Computed values

Q: What does r2SCAN meta-GGA give for the Y-Cu-Al compound Y2CuAl3 (P6_3/mmc)?
A: The volume is 19 Å³/atom.

Task: estimate the r2SCAN meta-GGA result for the Ta-W compound Ta4W (I4/m).
Answer: volume 18 Å³/atom

Q: What does DFT (PBEsol) give for Cs2SrMgBi2 (P-4m2)?
A: The volume is 43 Å³/atom.

Q: What does DFT (PBEsol) give for SiGeO4 (C222_1)?
A: The volume is 15 Å³/atom.